transition-state theory on rev-vdW-DF2//r²SCAN+rVV10 run on H-terminated Si(110) (one H per surface Si atom), etch step H2O2(g) → H2O (near the surface, with no covalent bond to it) + O (on the site's own Si and its neighbour Si), with the surface's Si-Si (the named bond) parted (the first reaction of H2O2 near the Si-Si chain bond of (*Si)(*SiH)2SiH), 1.25 nm² cell (remark: r2SCAN+rVV10 missed its lab check on barriers; another bond may react more easily) finished: log10 of the reaction rate per free site in s⁻¹ from the gas phase at 1 Torr and 25 °C = -4.2, log10 of the reaction rate per free site in s⁻¹ from the gas phase at 1 Torr and 250 °C = -1.0, log10 of the reaction rate per free site in s⁻¹ from the gas phase at 1 Torr and 600 °C = 1.0, log10(k/s⁻¹) for barrier crossing from the adsorbed state at 25 °C = 2.4, log10(k/s⁻¹) for barrier crossing from the adsorbed state at 250 °C = 6.5
transition-state theory on HSE06-D3(BJ)//r²SCAN+rVV10 with a ωB97M-V cluster correction run on H-terminated Ge(111) (one H per surface Ge atom), etch step (*Ge)GeH2F + HF(g) → *GeH + GeH2F2(g) (HF breaking the last Ge-Ge back bond), 1.25 nm² cell (remark: r2SCAN+rVV10 missed its lab check on barriers) finished: log10 of the reaction rate per free site in s⁻¹ from the gas phase at 1 Torr and 25 °C = -23.3, log10 of the reaction rate per free site in s⁻¹ from the gas phase at 1 Torr and 250 °C = -12.2, log10 of the reaction rate per free site in s⁻¹ from the gas phase at 1 Torr and 600 °C = -6.1, log10(k/s⁻¹) for barrier crossing from the adsorbed state at 25 °C = -19.4, log10(k/s⁻¹) for barrier crossing from the adsorbed state at 250 °C = -5.9, log10(k/s⁻¹) for barrier crossing from the adsorbed state at 600 °C = 1.2
transition-state theory on RPBE//r²SCAN+rVV10 run on β-Si3N4(0001) with 6.0 OH and 6.0 NH per nm², reaction O-H* + InMe3 → O-InMe2* + CH4 (first ligand exchange), 1.50 nm² cell (remark: r2SCAN+rVV10 missed its lab check on barriers) finished: log10 of the reaction rate per free site (s⁻¹) from the gas phase at 1 Torr and 100 °C = -8.3, log10 of the reaction rate per free site (s⁻¹) from the gas phase at 1 Torr and 200 °C = -6.3, log10 of the reaction rate per free site (s⁻¹) from the gas phase at 1 Torr and 300 °C = -5.0, log10 of the reaction rate per free site (s⁻¹) from the gas phase at 1 Torr and 400 °C = -4.1
transition-state theory on r²SCAN+rVV10 run on hydroxylated (101) face of α-cristobalite (SiO₂) bearing 4.9 Q³ silanols per nm², etch step (*O)3SiF + H2O(g) → (*O)2SiF(OH) + *OH (H2O breaking the Si-O back bond; biaxially strained by -4%), 1.50 nm² cell (remark: this method missed its lab check on barriers) finished: log10 of the reaction rate per free site in s⁻¹ from the gas phase at 1 Torr and 250 °C = -8.4, log10 of the reaction rate per free site in s⁻¹ from the gas phase at 1 Torr and 600 °C = -4.2, log10(k/s⁻¹) for barrier crossing from the adsorbed state at 25 °C = -16.8, log10(k/s⁻¹) for barrier crossing from the adsorbed state at 250 °C = -4.5, log10(k/s⁻¹) for barrier crossing from the adsorbed state at 600 °C = 2.0
transition-state theory on RPBE//r²SCAN+rVV10 run on otherwise H-terminated Ge(001)-(2×1), reaction SiHCl3(g) → SiHCl2* + Cl* (dissociative adsorption; SiHCl2 goes to the Ge atom and Cl to the Sn atom) at neighbouring atoms of two dimers in one row (bare Ge and bare Sn), 2.56 nm² cell (remark: r2SCAN+rVV10 missed its lab check on barriers) finished: log10 of the reaction rate per free site in s⁻¹ from the gas at 1 Torr and 300 °C = -6.8, log10 of the reaction rate per free site in s⁻¹ from the gas at 1 Torr and 400 °C = -5.6, log10 of the reaction rate per free site in s⁻¹ from the gas at 1 Torr and 500 °C = -4.7
transition-state theory on RPBE//r²SCAN+rVV10 run on otherwise uncovered (112̄0) surface of InN, reaction NH3(g) + C2H5* → NH2* + C2H6(g) (exchange with a surface group; the molecule's H atom bonds to the surface group's C atom, and the rest of the molecule stays on the surface) at a surface In atom, a neighbouring N bears H, 1.40 nm² cell (remark: not checked against measurements; the barrier may be largely the molecule's release from another site) finished: log10 of the reaction rate per free site in s⁻¹ from the gas at 1 Torr and 400 °C = -3.1, log10 of the reaction rate per free site in s⁻¹ from the gas at 1 Torr and 550 °C = -2.1, log10 of the reaction rate per free site in s⁻¹ from the gas at 1 Torr and 700 °C = -1.3, log10(k/s⁻¹) from the adsorbed state at 400 °C = 1.2, log10(k/s⁻¹) from the adsorbed state at 550 °C = 3.4, log10(k/s⁻¹) from the adsorbed state at 700 °C = 4.9
transition-state theory on r²SCAN+rVV10 run on Si₀.₅Ge₀.₅(100)-(2×1), with one F on each dimer atom, etch step F2(g) → F (on a further Ge) + F (on a further Si), with the surface's Si-Ge and Ge-F parted, and Ge-F formed (the first reaction of F2 near the Si-Si back bond of (*Si)SiF3; once the site has reacted with 2 F2), near the site: one Si atom starts bonded to Si at 2.34, Si at 2.36, Si at 2.38, Ge at 2.40 Å, 1.22 nm² cell (remark: this method missed its lab check on barriers; another bond may react more easily; one random arrangement of the alloy; the saddle may be that of another motion) finished: log10 of the reaction rate per free site (s⁻¹) from the gas at 1 Torr and 250 °C = 4.6, log10 of the reaction rate per free site (s⁻¹) from the gas at 1 Torr and 600 °C = 4.2, log10(k/s⁻¹) from the adsorbed state at 25 °C = 11.7, log10(k/s⁻¹) from the adsorbed state at 250 °C = 12.0
transition-state theory on RPBE//r²SCAN+rVV10 run on bare AlN (112̄0) surface, reaction AlCl3(g) → AlCl2* + Cl* (dissociative adsorption; AlCl2 goes to the N atom and Cl to the Al atom) at two bonded surface atoms (bare Al and bare N), 1.07 nm² cell (remark: r2SCAN+rVV10 missed its lab check on barriers) finished: log10 of the reaction rate per free site (s⁻¹) from the gas phase at 1 Torr and 1350 °C = -0.5, log10 of the reaction rate per free site (s⁻¹) from the gas phase at 1 Torr and 1600 °C = -0.2, log10(k/s⁻¹) from the adsorbed state at 1100 °C = 3.1, log10(k/s⁻¹) from the adsorbed state at 1350 °C = 4.6, log10(k/s⁻¹) from the adsorbed state at 1600 °C = 5.7
transition-state theory on r²SCAN+rVV10 run on bare AlSb(110), reaction H2S(g) → SH* + H* (dissociative adsorption; SH goes to the Al atom and H to the Sb atom) at two bonded surface atoms (bare Al and bare Sb), 1.61 nm² cell (remark: this method missed its lab check on barriers) finished: log10 of the reaction rate per free site in s⁻¹ from the gas at 1 Torr and 400 °C = 3.4, log10 of the reaction rate per free site in s⁻¹ from the gas at 1 Torr and 550 °C = 3.3, log10 of the reaction rate per free site in s⁻¹ from the gas at 1 Torr and 700 °C = 3.2, log10(k/s⁻¹) from the adsorbed state at 400 °C = 7.2, log10(k/s⁻¹) from the adsorbed state at 550 °C = 8.3, log10(k/s⁻¹) from the adsorbed state at 700 °C = 9.1
transition-state theory on r²SCAN+rVV10 run on amorphous Al₂O₃ (bare surface), etch step CH2F2(g) → CH2F (on 1 Al and 1 O) + F (on 1 Al) (CH2F2 breaking its C-F bond), 1.11 nm² cell (remark: not checked against measurements; one patch of a glass that a learned potential made) finished: log10 of the reaction rate per free site in s⁻¹ from the gas phase at 1 Torr and 250 °C = -1.2, log10 of the reaction rate per free site in s⁻¹ from the gas phase at 1 Torr and 600 °C = 0.2, log10(k/s⁻¹) for barrier crossing from the adsorbed state at 25 °C = -4.8, log10(k/s⁻¹) for barrier crossing from the adsorbed state at 250 °C = 2.7, log10(k/s⁻¹) for barrier crossing from the adsorbed state at 600 °C = 6.7
transition-state theory on ωB97M-V//r²SCAN+rVV10 run on H-terminated GaN(0001), reaction SiH2Cl2(g) + H* → SiH2Cl* + HCl(g) (exchange with a surface group; the molecule's Cl atom bonds to the surface group's H atom, and the rest of the molecule stays on the surface) at a surface Ga atom, H on three top atoms in four, 1.05 nm² cell (remark: not checked against measurements; the products lie above the transition state) finished: log10 of the reaction rate per free site in s⁻¹ from the gas at 1 Torr and 700 °C = -0.5, log10 of the reaction rate per free site in s⁻¹ from the gas at 1 Torr and 900 °C = -0.1, log10 of the reaction rate per free site in s⁻¹ from the gas at 1 Torr and 1100 °C = 0.3, log10 k (s⁻¹) for barrier crossing starting from an intermediate, 700 °C = 5.8, log10 k (s⁻¹) for barrier crossing starting from an intermediate, 900 °C = 6.9, log10 k (s⁻¹) for barrier crossing starting from an intermediate, 1100 °C = 7.7
transition-state theory on ωB97M-V//r²SCAN+rVV10 run on α-AlF3(01-12) at its fivefold site, ligand transfer F* + SiCl3(CH3) → Cl* + SiFCl2(CH3), which hands Cl to a top Al atom (originally bonded to 5 F), 1.92 nm² cell (remark: r2SCAN+rVV10 missed its lab check on barriers; the products lie above the transition state) finished: log10 of the reaction rate per free site (s⁻¹) from the gas at 1 Torr and 350 °C = 3.9, log10(k/s⁻¹) from the adsorbed state at 150 °C = 8.6, log10(k/s⁻¹) from the adsorbed state at 250 °C = 9.2, log10(k/s⁻¹) from the adsorbed state at 350 °C = 9.7
transition-state theory on rev-vdW-DF2//r²SCAN+rVV10 run on clean Ni(111) slab, etch step CF4(g) → CF3 (on 1 Ni) + F (on 3 Ni) (CF4 breaking its C-F bond), 0.83 nm² cell (remark: not checked against measurements) finished: log10 of the reaction rate per free site (s⁻¹) from the gas at 1 Torr and 25 °C = -22.5, log10 of the reaction rate per free site (s⁻¹) from the gas at 1 Torr and 250 °C = -11.1, log10 of the reaction rate per free site (s⁻¹) from the gas at 1 Torr and 600 °C = -4.8, log10(k/s⁻¹) from the adsorbed state at 25 °C = -14.3
transition-state theory on RPBE//r²SCAN+rVV10 run on TiO₂(101) (anatase), bare, reaction Si2Cl6 → SiCl3* + SiCl3* (dissociative adsorption; SiCl3 = trichlorosilyl), 1.16 nm² cell (remark: r2SCAN+rVV10 missed its lab check on barriers) finished: log10 of the reaction rate per free site (s⁻¹) from the gas phase at 1 Torr and 100 °C = -33.2, log10 of the reaction rate per free site (s⁻¹) from the gas phase at 1 Torr and 200 °C = -26.4, log10 of the reaction rate per free site (s⁻¹) from the gas phase at 1 Torr and 300 °C = -21.8, log10 of the reaction rate per free site (s⁻¹) from the gas phase at 1 Torr and 400 °C = -18.6
transition-state theory on RPBE//r²SCAN+rVV10 run on pristine monoclinic ZrO₂(001), etch step CH3Cl(g) → CH3 (on 1 O) + Cl (on 2 Zr) (CH3Cl breaking its C-Cl bond), 1.07 nm² cell (remark: not checked against measurements; the surface is metastable, as it has a lower form) finished: log10 of the reaction rate per free site (s⁻¹) from the gas at 1 Torr and 250 °C = -15.6, log10 of the reaction rate per free site (s⁻¹) from the gas at 1 Torr and 600 °C = -8.3
transition-state theory on ωB97M-V//r²SCAN+rVV10 run on β-ZrF4(-111), ligand transfer F* + Al(CH3)3 → CH3* + AlF(CH3)2, which hands CH3 to a top Zr atom (originally bonded to 6 F), 1.80 nm² cell (remark: r2SCAN+rVV10 missed its lab check on barriers; a higher saddle may lie on the way; a lower path may exist; the products lie above the transition state) finished: log10 of the reaction rate per free site (s⁻¹) from the gas at 1 Torr and 150 °C = 4.5, log10 of the reaction rate per free site (s⁻¹) from the gas at 1 Torr and 250 °C = 3.6, log10 of the reaction rate per free site (s⁻¹) from the gas at 1 Torr and 350 °C = 3.0, log10(k/s⁻¹) from the adsorbed state at 150 °C = 8.3, log10(k/s⁻¹) from the adsorbed state at 250 °C = 9.1, log10(k/s⁻¹) from the adsorbed state at 350 °C = 9.7
transition-state theory on r²SCAN+rVV10 run on aminated monoclinic HfO2(001), with 3.8 bridging NH2 and 3.8 bridging OH per nm², reaction N-H* + ZnEt2 → N-ZnEt* + C2H6 (first ligand exchange), 1.06 nm² cell (remark: this method missed its lab check on barriers) finished: log10 of the reaction rate per free site (s⁻¹) from the gas phase at 1 Torr and 200 °C = -1.6, log10 of the reaction rate per free site (s⁻¹) from the gas phase at 1 Torr and 300 °C = -1.1, log10 of the reaction rate per free site (s⁻¹) from the gas phase at 1 Torr and 400 °C = -0.8, log10(k/s⁻¹) from the adsorbed state at 100 °C = -4.4, log10(k/s⁻¹) from the adsorbed state at 200 °C = -0.6, log10(k/s⁻¹) from the adsorbed state at 300 °C = 1.9
transition-state theory on HSE06-D3(BJ)//r²SCAN+rVV10 run on pristine monoclinic WO₃(001), etch step NF3(g) → F (on 1 W) + NF2 (on 1 O) (NF3 breaking its N-F bond), 1.08 nm² cell (remark: not checked against measurements) finished: log10 of the reaction rate per free site (s⁻¹) from the gas at 1 Torr and 25 °C = -18.3, log10 of the reaction rate per free site (s⁻¹) from the gas at 1 Torr and 250 °C = -9.9, log10 of the reaction rate per free site (s⁻¹) from the gas at 1 Torr and 600 °C = -5.2, log10(k/s⁻¹) from the adsorbed state at 25 °C = -11.7, log10(k/s⁻¹) from the adsorbed state at 250 °C = -1.4, log10(k/s⁻¹) from the adsorbed state at 600 °C = 4.2